First-principles data

Task: estimate the r²SCAN result for GdGa intermetallic [Cmcm, no. 63].
Answer: imaginary part of the interband dielectric function at 3 eV 10 and imaginary part of the interband dielectric function at 5 eV 10

Q: What does r²SCAN give for Sc2NSe [R-3m]?
A: The unscreened Drude plasma energy is 3.77 eV, the minimum principal-axis bare plasma energy ħω_p,min is 2.23 eV, the lowest bulk plasmon energy is 16.32 eV, the interband transition threshold is 0.77 eV, the solar absorptance at zero transmittance is 62 % and the visible light transmittance of a 10 nm film is 40 %.

Task: estimate the r²SCAN+rVV10 result for Hg₂GeS₄ [I-42m, no. 121].
Answer: cell volume per atom 24.7 Å3/atom

Task: estimate the r²SCAN result for the potassium tin fluoride K₃SnF₉ [C2/c, no. 15].
Answer: F 2p orbital occupancy per atom 5.5 and occupied F 2p band centre relative to the VBM -1.12 eV

Q: What does HSE give for RbMgAlF6 [Imma]?
A: The calculated minimum direct band gap is 9.10 eV and the calculated SOC-corrected band gap is 8.90 eV.

Task: estimate the r²SCAN result for TaPd₂Cu₂ intermetallic [C2/m, no. 12].
Answer: elastic shear modulus 71.8 GPa, elastic modulus (E) 193 GPa, Poisson's ratio ν 0.34, calculated density 12.4 g/cm3, bulk modulus of elasticity 200 GPa and A^U 1.3

Task: estimate the r²SCAN result for LaNi₂Al intermetallic [Pmma, no. 51].
Answer: CIELAB lightness L* 78, colour parameter a* 1, b* (CIELAB color) 1 and CIELAB chroma C* 1

Q: What does r²SCAN give for Y₂Fe₂Si₂C [C2/m, no. 12]?
A: The compression modulus is 108 GPa.

Task: estimate the r²SCAN result for LaMn6Sn4Ge2 [P6/mmm].
Answer: NN Mn–Ge separation 2.63 Å, closest Sn–Sn contact distance 2.81 Å, NN Mn–Sn separation 2.91 Å and NN La–Sn separation 3.04 Å

Task: estimate the r²SCAN result for MgPt₄ intermetallic [I4/m, no. 87].
Answer: Re εr at 633 nm wavelength -5.5 and imaginary permittivity ε″ at 633 nm 35

Task: estimate the r²SCAN result for Ti3C2 MXene [P63/mmc].
Answer: Ti 3d partial density of states at the Fermi level per eV per Ti atom 0.41 and C 2p partial density of states at the Fermi level per eV per C atom 0.035

Task: estimate the r²SCAN result for Sr₃Rh₂Zn intermetallic [R-3c, no. 167].
Answer: CIELAB lightness L* 73, colour parameter a* 0.00, b* (CIELAB color) 4 and CIELAB chroma C* 4